First-principles data

Within DFT (PBEsol), PtPdNiGa in Pmmm, No. 47 is found to have a density of states within about 0.4 eV of the Fermi level of 0.899 states/eV per atom, a spin polarisation near the Fermi level of -20.72 % and a largest spin moment on one atom of 0.378 μB.

MgIrRuCoC in Pmm2, No. 25 (2:2 superlattice) was studied in DFT (PBEsol), where its density of states within about 0.4 eV of the Fermi level equals 0.810 states/eV per atom, its shear modulus (Hill average) equals 138.9 GPa, its Young's modulus (Hill average) equals 350.2 GPa, its Poisson's ratio (Hill average) equals 0.260, its longitudinal speed of sound in a polycrystal equals 6.352 km/s and its transverse speed of sound in a polycrystal equals 3.616 km/s.

Within rev-vdW-DF2, La<sub>2</sub>Rh<sub>2</sub>B<sub>2</sub>CN in P4mm, No. 99 (1:1 superlattice) is found to have a density of states within about 0.4 eV of the Fermi level of 0.348 states/eV per atom.

Within DFT (PBEsol), sodium metatantalate in R3c, No. 161 (remark: doubtful) is found to have a hole mass (harmonic mean over directions) of 4.084 m_e.

MoWIrPt<sub>5</sub> in Amm2, No. 38 (1:1 superlattice) was studied in r2SCAN meta-GGA, where its density equals 19.79 g/cm³, its mean distance to the nearest neighbour equals 2.702 Å, its lattice constant a equals 4.591 Å, its lattice constant b equals 5.500 Å, its lattice constant c equals 9.621 Å and its mean distance from Mo to its 12 nearest neighbours equals 2.769 Å.

Within r2SCAN+rVV10, Zr<sub>2</sub>MoWSe<sub>8</sub> in Pm, No. 6 (1:1 superlattice) (remark: doubtful: it includes the strain energy of another functional's geometry) is found to have a formation energy of -0.94 eV per atom.

Mo<sub>2</sub>Cu<sub>3</sub>Ni<sub>3</sub> in P-6m2, No. 187 was studied in MACE-MPA-0 (machine-learned potential), where its formation energy equals 0.16 eV per atom.

Within DFT (PBEsol), NiZr in P2<sub>1</sub>/m, No. 11 is found to have a mean distance from Zr to its 7 nearest neighbours of 2.684 Å.

Within TPSS, YPt<sub>2</sub>Ga<sub>2</sub> in P4/nmm, No. 129 is found to have a density of states within about 0.4 eV of the Fermi level of 0.500 states/eV per atom.

WFePt<sub>2</sub> in P4/mmm, No. 123 was studied in DFT-LDA, where its longitudinal speed of sound in a polycrystal equals 5.086 km/s, its transverse speed of sound in a polycrystal equals 2.821 km/s and its elastic Debye temperature equals 388.8 K.

Within MS0, Mg2ZnAl2 in P2/m (remark: doubtful: it relaxed to a cell whose proportions differ from the given one's by over 8%) is found to have a formation energy of 0.01 eV per atom.

Ga2SbAs in P3m1 (2 + 2 superlattice) was studied in DFT (PBEsol), where its volume equals 25.6 Å³ per atom.